First-principles data

When the reaction HfCl4 → HfCl3* + Cl* at a full inhibitor layer of trichloro(propyl)silane (bound by Si(nPr)Cl3 → SiC3H7Cl* + 2 Cl*; 1.3 per nm²), less one molecule per cell, on Ru(0001) (clean surface) (1.57 nm² periodic slab model) is calculated with r2SCAN+rVV10 (remark: not checked against measurements; the inhibitors move aside, over an unknown barrier), the reaction energy to the adsorbed products, relative to the separated reactants is -2.97 eV.
We ran ωB97M-V//r2SCAN+rVV10 on the reaction BuPO3H2 → O2P(OH)Bu* + H* (by O-H scission; BuPO3H2 = butylphosphonic acid) on amorphous Al2O3 with 7.2 OH per nm² (1.11 nm² cell) (remark: r2SCAN+rVV10 missed its lab check on barriers; one patch of a glass that a learned potential made; other bonds change too; the slab has a lower form) and found that its surface reaction barrier starting from the adsorbed state is 0.78 eV and its saddle-point energy relative to the isolated reactants is -1.76 eV.